DFT results

2H-tin(IV) sulfide, atomically thin sheet, 4 layers thick / HSEsol / computed bandgap: 2.17 eV [experiment: SnS2 (P-3m1): band gap 2.27 eV (monolayer)]
tetragonal sodium tetraselenophosphate (P-42_1c, tetragonal), (100) slab, 11.1 Å thick layer / PBE0@PBE / ionization potential (IP): 6.44 eV